1. Ag2B2SSe3 [P1]: HSE median optical transition energy 5.987 eV
2. Sc3InCr2O12 [Amm2]: GW (G0W0@r²SCAN) median optical transition energy 7.911 eV
3. NbO8Sc2V [Amm2]: HSE median optical transition energy 9.264 eV, ΔE_mix vs. Cmcm ScVO4 and Cmcm ScNbO4 7.371 meV atom⁻¹
4. As4Th3 [I-43d]: GGA-PBEsol median optical transition energy 2.102 eV